Computed values

Calculations on Cs$_2$AuCoF$_6$ (cesium gold cobalt fluoride) (space group Fm$\bar{3}$m, No. 225) (with the lattice vectors of Cs$_2$AgCoF$_6$) with PBEsol yield a mean nearest-neighbor separation of 2.219 Å.